Computed values

r2SCAN molecular dynamics predicts that the recoil ejection of Si from the surface of bare C54-TiSi2(001) (kick 25° from the outward normal at a random open azimuth to the Si atom, which has 4 Si-Ti and 3 Si-Si bonds to the surface and is outermost, 1.57 nm² cell at 0 K) (remark: not checked against measurements) has an estimated residual outward kinetic energy of Si after escape, for a recoil energy of 8.072 eV of 0.35 eV and an estimated residual outward kinetic energy of Si after escape, for a recoil energy of 8.703 eV of 0.98 eV.